Formula  Symmetry  System  Functional  Remark  Result
ordered Hg0.2Cd0.8Te  R3m, no. 160  n-type carriers  HSE06 + spin-orbit coupling  -  Seebeck coefficient at 300 K (doping 1e+18 per cm³) -172 μV/K; Seebeck coefficient at 300 K (doping 1e+19 per cm³) -55 μV/K
TiScCuS4  Imma, no. 74  p-type carriers  r2SCAN + spin-orbit coupling  The undoped crystal's own electrons and holes change the coefficient by 10 μV/K or more up to 10²⁰ per cm³ at 300 K, up to 10²⁰ at 600 K and up to 10²⁰ at 900 K, and the second set's often at heavier doping and lower temperature too. Those values hang on the overlap, and on giving electrons and holes the same relaxation time. r2SCAN can close a real gap. HSE06 gives these bands a gap of 0.34 eV  Seebeck coefficient at 300 K (doping 1e+18 per cm³) 22 μV/K; Seebeck coefficient at 300 K (doping 1e+19 per cm³) 36 μV/K; Seebeck coefficient at 300 K (doping 1e+20 per cm³) 91 μV/K; Seebeck coefficient at 300 K (doping 1e+21 per cm³) 44 μV/K
thallium(I) hexafluoroantimonate  R-3m, no. 166  n-type carriers  r2SCAN + spin-orbit coupling  -  Seebeck coefficient at 300 K (doping 1e+18 per cm³) -580 μV/K; Seebeck coefficient at 300 K (doping 1e+19 per cm³) -383 μV/K; Seebeck coefficient at 300 K (doping 1e+20 per cm³) -195 μV/K; Seebeck coefficient at 300 K (doping 1e+21 per cm³) -61 μV/K
Bi2Te2O7  C2/m, no. 12  n-type carriers  r2SCAN + spin-orbit coupling  -  Seebeck coefficient at 300 K (doping 1e+18 per cm³) -564 μV/K; Seebeck coefficient at 300 K (doping 1e+19 per cm³) -370 μV/K; Seebeck coefficient at 300 K (doping 1e+20 per cm³) -209 μV/K; Seebeck coefficient at 300 K (doping 1e+21 per cm³) -93 μV/K
Ga4InAgTe8  C2, no. 5  p-type carriers  r2SCAN + spin-orbit coupling  The undoped crystal's own electrons and holes change the coefficient by 10 μV/K or more up to 10¹⁸ per cm³ at 600 K and up to 10¹⁹ at 900 K, and the second set's often at heavier doping and lower temperature too. Those values, of which some even have their sign reversed, hang on the gap, and on giving electrons and holes the same relaxation time. r2SCAN usually makes a gap too narrow. HSE06 gives these bands a gap of 0.75 eV  Seebeck coefficient at 300 K (doping 1e+18 per cm³) 400 μV/K; Seebeck coefficient at 300 K (doping 1e+19 per cm³) 229 μV/K; Seebeck coefficient at 300 K (doping 1e+20 per cm³) 124 μV/K; Seebeck coefficient at 300 K (doping 1e+21 per cm³) 37 μV/K
CdC2O4·3H2O  P-1  holes  HSE06 + spin-orbit coupling  The holes are so heavy that they may hop rather than move in bands, which the calculation assumes  Seebeck coefficient at 300 K (doping 1e+18 per cm³) 761 μV/K; Seebeck coefficient at 300 K (doping 1e+19 per cm³) 563 μV/K; Seebeck coefficient at 300 K (doping 1e+20 per cm³) 364 μV/K; Seebeck coefficient at 300 K (doping 1e+21 per cm³) 164 μV/K
ZrNa2Se3  C2/m, no. 12  p-type carriers  HSE06 + spin-orbit coupling  -  Seebeck coefficient at 300 K (doping 1e+18 per cm³) 458 μV/K; Seebeck coefficient at 300 K (doping 1e+19 per cm³) 266 μV/K; Seebeck coefficient at 300 K (doping 1e+20 per cm³) 115 μV/K; Seebeck coefficient at 300 K (doping 1e+21 per cm³) 46 μV/K
SnCa2O2S2  C2/m, no. 12  n-type carriers  HSE06 + spin-orbit coupling  -  Seebeck coefficient at 300 K (doping 1e+18 per cm³) -620 μV/K; Seebeck coefficient at 300 K (doping 1e+19 per cm³) -422 μV/K; Seebeck coefficient at 300 K (doping 1e+20 per cm³) -230 μV/K; Seebeck coefficient at 300 K (doping 1e+21 per cm³) -67 μV/K
AuLaBaO3  Cmcm, no. 63  n-type carriers  HSE06 + spin-orbit coupling  -  Seebeck coefficient at 300 K (doping 1e+18 per cm³) -580 μV/K; Seebeck coefficient at 300 K (doping 1e+19 per cm³) -381 μV/K; Seebeck coefficient at 300 K (doping 1e+20 per cm³) -184 μV/K; Seebeck coefficient at 300 K (doping 1e+21 per cm³) -31 μV/K
BiYS3  P21/m, no. 11  p-type carriers  r2SCAN + spin-orbit coupling  -  Seebeck coefficient at 300 K (doping 1e+18 per cm³) 484 μV/K; Seebeck coefficient at 300 K (doping 1e+19 per cm³) 287 μV/K; Seebeck coefficient at 300 K (doping 1e+20 per cm³) 110 μV/K; Seebeck coefficient at 300 K (doping 1e+21 per cm³) 31 μV/K
T-yttrium orthotantalate  -  p-type carriers  HSE06 + spin-orbit coupling  -  Seebeck coefficient at 300 K (doping 1e+18 per cm³) 726 μV/K; Seebeck coefficient at 300 K (doping 1e+19 per cm³) 528 μV/K; Seebeck coefficient at 300 K (doping 1e+20 per cm³) 332 μV/K; Seebeck coefficient at 300 K (doping 1e+21 per cm³) 154 μV/K
NH4BPO4F  P213  electrons  r2SCAN + spin-orbit coupling  -  Seebeck coefficient at 300 K (doping 1e+18 per cm³) -420 μV/K; Seebeck coefficient at 300 K (doping 1e+19 per cm³) -227 μV/K; Seebeck coefficient at 300 K (doping 1e+20 per cm³) -75 μV/K
indium monoiodide  Cmcm, no. 63  n-type carriers  r2SCAN + spin-orbit coupling  -  Seebeck coefficient at 300 K (doping 1e+18 per cm³) -380 μV/K; Seebeck coefficient at 300 K (doping 1e+19 per cm³) -192 μV/K; Seebeck coefficient at 300 K (doping 1e+20 per cm³) -60 μV/K; Seebeck coefficient at 300 K (doping 1e+21 per cm³) -42 μV/K
La3Y13O24  C2  electrons  HSE06 + spin-orbit coupling  -  Seebeck coefficient at 300 K (doping 1e+18 per cm³) -421 μV/K; Seebeck coefficient at 300 K (doping 1e+19 per cm³) -229 μV/K; Seebeck coefficient at 300 K (doping 1e+20 per cm³) -77 μV/K; Seebeck coefficient at 300 K (doping 1e+21 per cm³) -7 μV/K
AlGaBaS4  P4/nbm, no. 125  n-type carriers  HSE06 + spin-orbit coupling  -  Seebeck coefficient at 300 K (doping 1e+18 per cm³) -376 μV/K; Seebeck coefficient at 300 K (doping 1e+19 per cm³) -188 μV/K; Seebeck coefficient at 300 K (doping 1e+20 per cm³) -56 μV/K
BiSb7Te12  C2/m, no. 12  n-type carriers  r2SCAN + spin-orbit coupling  The undoped crystal's own electrons and holes change the coefficient by 10 μV/K or more up to 10¹⁸ per cm³ at 300 K, up to 10¹⁹ at 600 K and up to 10²⁰ at 900 K, and the second set's often at heavier doping and lower temperature too. Those values, of which some even have their sign reversed, hang on the gap, and on giving electrons and holes the same relaxation time. r2SCAN usually makes a gap too narrow. In the DFT code and without spin-orbit coupling, HSE06 gives these bands a gap of 0.48 eV  Seebeck coefficient at 300 K (doping 1e+18 per cm³) -162 μV/K; Seebeck coefficient at 300 K (doping 1e+19 per cm³) -176 μV/K; Seebeck coefficient at 300 K (doping 1e+20 per cm³) -61 μV/K; Seebeck coefficient at 300 K (doping 1e+21 per cm³) -18 μV/K
Zn3BeTe4  P-43m  holes  HSE06 + spin-orbit coupling  -  Seebeck coefficient at 300 K (doping 1e+18 per cm³) 459 μV/K; Seebeck coefficient at 300 K (doping 1e+19 per cm³) 264 μV/K; Seebeck coefficient at 300 K (doping 1e+20 per cm³) 101 μV/K; Seebeck coefficient at 300 K (doping 1e+21 per cm³) 29 μV/K
SrAlO4B  Pccn, no. 56  n-type carriers  HSE06 + spin-orbit coupling  -  Seebeck coefficient at 300 K (doping 1e+18 per cm³) -405 μV/K; Seebeck coefficient at 300 K (doping 1e+19 per cm³) -214 μV/K; Seebeck coefficient at 300 K (doping 1e+20 per cm³) -71 μV/K
cadmium metagermanate ilmenite  -  n-type carriers  HSE06 + spin-orbit coupling  -  Seebeck coefficient at 300 K (doping 1e+18 per cm³) -312 μV/K; Seebeck coefficient at 300 K (doping 1e+19 per cm³) -134 μV/K; Seebeck coefficient at 300 K (doping 1e+20 per cm³) -35 μV/K
Cu2BaSiS4  I222, no. 23  p-type carriers  r2SCAN + spin-orbit coupling  -  Seebeck coefficient at 300 K (doping 1e+18 per cm³) 438 μV/K; Seebeck coefficient at 300 K (doping 1e+19 per cm³) 245 μV/K; Seebeck coefficient at 300 K (doping 1e+20 per cm³) 88 μV/K; Seebeck coefficient at 300 K (doping 1e+21 per cm³) 21 μV/K
stannite-type copper zinc tin selenide  -  n-type carriers  r2SCAN + spin-orbit coupling  The undoped crystal's own electrons and holes change the coefficient by 10 μV/K or more up to 10¹⁸ per cm³ at 300 K, up to 10¹⁹ at 600 K and up to 10²⁰ at 900 K, and the second set's often at heavier doping and lower temperature too. Those values hang on the gap, and on giving electrons and holes the same relaxation time. r2SCAN usually makes a gap too narrow. HSE06 gives these bands a gap of 0.57 eV  Seebeck coefficient at 300 K (doping 1e+18 per cm³) -78 μV/K; Seebeck coefficient at 300 K (doping 1e+19 per cm³) -81 μV/K; Seebeck coefficient at 300 K (doping 1e+20 per cm³) -63 μV/K
YOF  Pnma  holes  HSE06 + spin-orbit coupling  -  Seebeck coefficient at 300 K (doping 1e+18 per cm³) 672 μV/K; Seebeck coefficient at 300 K (doping 1e+19 per cm³) 474 μV/K; Seebeck coefficient at 300 K (doping 1e+20 per cm³) 281 μV/K; Seebeck coefficient at 300 K (doping 1e+21 per cm³) 134 μV/K
rhombohedral potassium metaniobate  -  p-type carriers  HSE06 + spin-orbit coupling  -  Seebeck coefficient at 300 K (doping 1e+18 per cm³) 749 μV/K; Seebeck coefficient at 300 K (doping 1e+19 per cm³) 551 μV/K; Seebeck coefficient at 300 K (doping 1e+20 per cm³) 354 μV/K; Seebeck coefficient at 300 K (doping 1e+21 per cm³) 163 μV/K
Ir2Ba3H12  P-3m1, no. 164  p-type carriers  HSE06 + spin-orbit coupling  The holes are so heavy that they may hop rather than move in bands, which the calculation assumes  Seebeck coefficient at 300 K (doping 1e+18 per cm³) 795 μV/K; Seebeck coefficient at 300 K (doping 1e+19 per cm³) 597 μV/K; Seebeck coefficient at 300 K (doping 1e+20 per cm³) 399 μV/K; Seebeck coefficient at 300 K (doping 1e+21 per cm³) 209 μV/K
indium titanate  Cmcm, no. 63  n-type carriers  r2SCAN + spin-orbit coupling  -  Seebeck coefficient at 300 K (doping 1e+18 per cm³) -541 μV/K; Seebeck coefficient at 300 K (doping 1e+19 per cm³) -345 μV/K; Seebeck coefficient at 300 K (doping 1e+20 per cm³) -163 μV/K; Seebeck coefficient at 300 K (doping 1e+21 per cm³) -43 μV/K
AgScSe2O8  C2/m, no. 12  n-type carriers  HSE06 + spin-orbit coupling  -  Seebeck coefficient at 300 K (doping 1e+18 per cm³) -412 μV/K; Seebeck coefficient at 300 K (doping 1e+19 per cm³) -221 μV/K; Seebeck coefficient at 300 K (doping 1e+20 per cm³) -78 μV/K; Seebeck coefficient at 300 K (doping 1e+21 per cm³) -42 μV/K
GaTaO4  C2/m  electrons  HSE06 + spin-orbit coupling  -  Seebeck coefficient at 300 K (doping 1e+18 per cm³) -578 μV/K; Seebeck coefficient at 300 K (doping 1e+19 per cm³) -380 μV/K; Seebeck coefficient at 300 K (doping 1e+20 per cm³) -192 μV/K; Seebeck coefficient at 300 K (doping 1e+21 per cm³) -55 μV/K
ordered MgSe0.5S0.5  I-42d, no. 122  n-type carriers  r2SCAN + spin-orbit coupling  -  Seebeck coefficient at 300 K (doping 1e+18 per cm³) -313 μV/K; Seebeck coefficient at 300 K (doping 1e+19 per cm³) -136 μV/K; Seebeck coefficient at 300 K (doping 1e+20 per cm³) -39 μV/K
calcium monoaluminate  P21/m, no. 11  n-type carriers  r2SCAN + spin-orbit coupling  -  Seebeck coefficient at 300 K (doping 1e+18 per cm³) -640 μV/K; Seebeck coefficient at 300 K (doping 1e+19 per cm³) -443 μV/K; Seebeck coefficient at 300 K (doping 1e+20 per cm³) -249 μV/K; Seebeck coefficient at 300 K (doping 1e+21 per cm³) -81 μV/K
AlInZnTeSe3  P1, no. 1  p-type carriers  HSE06 + spin-orbit coupling  -  Seebeck coefficient at 300 K (doping 1e+18 per cm³) 438 μV/K; Seebeck coefficient at 300 K (doping 1e+19 per cm³) 249 μV/K; Seebeck coefficient at 300 K (doping 1e+20 per cm³) 111 μV/K; Seebeck coefficient at 300 K (doping 1e+21 per cm³) 52 μV/K
HfZnF6  Fm-3m, no. 225  n-type carriers  HSE06 + spin-orbit coupling  -  Seebeck coefficient at 300 K (doping 1e+18 per cm³) -424 μV/K; Seebeck coefficient at 300 K (doping 1e+19 per cm³) -232 μV/K; Seebeck coefficient at 300 K (doping 1e+20 per cm³) -77 μV/K
MgCaSrSbP  Cmc21, no. 36  p-type carriers  r2SCAN + spin-orbit coupling  The undoped crystal's own electrons and holes change the coefficient by 10 μV/K or more up to 10¹⁸ per cm³ at 900 K, and the second set's often at heavier doping and lower temperature too. Those values hang on the gap, and on giving electrons and holes the same relaxation time. r2SCAN usually makes a gap too narrow. HSE06 gives these bands a gap of 1.39 eV  Seebeck coefficient at 300 K (doping 1e+18 per cm³) 490 μV/K; Seebeck coefficient at 300 K (doping 1e+19 per cm³) 296 μV/K; Seebeck coefficient at 300 K (doping 1e+20 per cm³) 130 μV/K; Seebeck coefficient at 300 K (doping 1e+21 per cm³) 35 μV/K